N absorbed interstitially just beneath the NiSi(010) surface with Ni/Si termination, in the b < a < c setting, the most weakly bound of 6 N adatoms per cell (10.4 nm⁻²), in its most stable site 2.15 to 4.3 Å beneath the surface, the others remaining adsorbed by rev-vdW-DF2 -> vertical offset of N above the highest atoms of the clean substrate -3.13 Å, d_min(N–Si) 1.75 Å, d_min(N–Ni) 1.89 Å, distance d_N–N to the nearest neighbouring N of the overlayer 3.89 Å, net Bader charge of N -1.78 e